DFT results

compound; symmetry; case; method; remark; ²⁷Al Fermi contact coupling A_iso [MHz]; axial part b of the aluminum-27 hyperfine interaction (A∥ = A_iso + 2b) [MHz]
wurtzite aluminium nitride; P63mc; B_{Al}-Y_{Al} associate, charge -1, spin 1/2, about Cs symmetry, nucleus: Al with 4 N at 1.89 to 1.92 Å, 3.13 Å from the atom with the most spin, mean of 2 alike; DD-PBE0 on HSE06 geometries; the isotropic part lacks core polarization; 36.3; 1.95